With r2SCAN with HSE06 band edges, we obtain for Na replacing Cd (Na_Cd) in zinc-blende CdS (atoms exchanged with reservoirs of the pure elements) (remark: not checked against measurements) an energy of defect formation with the Fermi level at the gap centre of 0.33 eV and an equilibrium charge state for a mid-gap Fermi level of -1 e. Calculations on H in an interstitial position at the (131) twin GB of C54 TiSi₂ (most stable site, one solute atom per 0.73 nm², with a the shortest axis and c the longest) with r2SCAN meta-GGA yield a shortest H–Ti interatomic distance involving the solute of 1.87 angstrom, a shortest H–Si interatomic distance involving the solute of 2.03 angstrom, a Bader charge of solute H of -0.54 e and a Voronoi atomic volume of segregated H of 8.3 Å³.